r2SCAN gives the Li-Li pair (Liᵢ–Li_Ga) in wurtzite gallium mononitride (charge -1, Cs symmetry, local vibrational mode: the 8th highest of 9 found about its light atoms, in a phonon gap) (remark: its lab check passed, but had no case like this; further local modes may be missing) an isotope shift of the harmonic wavenumber (⁶Li in place of ⁷Li at both of the defect's Li) of 20.6 cm-1.
r2SCAN predicts that the H-N pair (Hᵢ–N_O) in indium gallium zinc oxide (InGaZnO₄) in P2/m, No. 10 (Ga and Zn ordered in rows, charge 0, Cs symmetry, local vibrational mode: the 2nd highest of 3, a bend or wag of H across its bond to N) has a harmonic ¹⁴N → ¹⁵N isotope shift for the defect N atom of -2.1 1/cm.
r2SCAN predicts that C on O's site next to interstitial Li in α-quartz SiO2 in P3221 (charge 0, C1 symmetry, local vibrational mode: the highest of 2 found about its light atoms, in a phonon gap) (remark: its lab check passed, but had no case like this; further local modes may be missing) has a change in harmonic wavenumber when the defect's carbon-12 atom is replaced by carbon-13 of -28.7 1/cm.
r2SCAN predicts that the F-Al pair (Fᵢ–Al_Si) in diamond cubic elemental silicon (charge 0, C1 symmetry, local vibrational mode: the only one, an asymmetric Si-F-Al stretch) has a change in harmonic wavenumber when one silicon-28 atom 1.69 Å from the defect's fluorine is replaced by silicon-30 of -4.5 1/cm.